{"compound": "TaNbSi(110)", "space_group": "Fmmm, No. 69", "system": "8.8 Å thin film", "method": "vdW-DF2", "remark": "doubtful: it includes the strain energy of another functional's geometry", "surface energy [J m-2]": 1.95}
{"compound": "ordered In1.5Ga0.5NAs(010)", "space_group": "Cm, No. 8", "system": "7.7 Å thin film", "method": "r²SCAN+D4", "remark": "doubtful: it includes the strain energy of another functional's geometry", "surface energy [J m-2]": 0.79}
{"compound": "CaNiIn4(110)", "space_group": "Cmcm, No. 63", "system": "8.5 Å thin film", "method": "DFT (LDA)", "remark": "doubtful: it includes the strain energy of another functional's geometry", "surface energy [J m-2]": 1.05}
{"compound": "Tl2ZrF6(10-10)", "space_group": "P-3m1, No. 164", "system": "21.0 Å thin film", "method": "DFT-HSE06", "surface energy [J m-2]": 0.10}
{"compound": "Mn3Fe4(110)", "space_group": "C2/m, No. 12", "system": "7.6 Å thin film", "method": "DFT-HSE06", "remark": "doubtful: it includes the strain energy of another functional's geometry", "surface energy [J m-2]": 2.16}
{"compound": "Sc3PdO", "space_group": "I4/mcm", "system": "(100) surface, 6.0 Å film", "method": "DFT-r2SCAN", "surface energy [J m-2]": 1.44}
{"compound": "B19 TiAu(100)", "system": "4.6 Å thin film", "method": "HSE12s", "remark": "doubtful: it includes the strain energy of another functional's geometry", "surface energy [J m-2]": 1.43}
{"compound": "TiPdNiSn(110)", "space_group": "F-43m, No. 216", "system": "8.8 Å thin film", "method": "DFT (LDA)", "remark": "doubtful: it includes the strain energy of another functional's geometry", "surface energy [J m-2]": 1.62}
{"compound": "Ba5AuAg4(110)", "space_group": "P4/mmm, No. 123", "system": "11.3 Å thin film", "method": "mBEEF", "remark": "doubtful: it includes the strain energy of another functional's geometry", "surface energy [J m-2]": 0.40}
{"compound": "V8Au(100)", "space_group": "I4/mmm, No. 139", "system": "13.3 Å thin film", "method": "HISS", "remark": "doubtful: it includes the strain energy of another functional's geometry", "surface energy [J m-2]": 2.92}
{"compound": "Co3Ni2Si5(110)", "space_group": "P4/mmm, No. 123", "system": "5.9 Å thin film", "method": "PET-OMat-S (machine-learned potential)", "surface energy [J m-2]": 0.76}
{"compound": "Fe4Co3Pd(100)", "space_group": "I4/mmm, No. 139", "system": "5.8 Å thin film", "method": "DFT-PBEsol", "surface energy [J m-2]": 2.52}
{"compound": "FePt2Au(110)", "space_group": "P4/mmm, No. 123", "system": "5.9 Å thin film", "method": "DFT (LDA)", "remark": "doubtful: it includes the strain energy of another functional's geometry", "surface energy [J m-2]": 2.29}
{"compound": "Ca2SiO4(001)", "space_group": "C2/c, No. 15", "system": "8.9 Å thin film", "method": "rigid-ion Morse (force field)", "surface energy [J m-2]": 0.97}
{"compound": "Ge2Si5C(010)", "space_group": "Cm, No. 8", "system": "9.2 Å thin film", "method": "DFT-PBEsol", "surface energy [J m-2]": 0.96}
{"compound": "ordered Cd0.8Hg0.2O(001)", "space_group": "I4/m, No. 87", "system": "9.4 Å thin film", "method": "N12", "remark": "doubtful: it includes the strain energy of another functional's geometry", "surface energy [J m-2]": 0.55}